{"compound": "H_i in a-InGaZnO₄ (quench rate 270 K/ps)", "method": "r2SCAN meta-GGA", "remark": "a learned potential made the glass; not checked against measurements; in r2SCAN it would probably ionise first at some sites", "SD over sites of the lowest one-hop barrier, H moving among the metal atoms, q = -1 [eV]": 0.36}